{"compound": "O6RuSnSr2", "space_group": "I4/m", "method": "optB86b-vdW", "magnetic moment [μB/atom]": 0.20}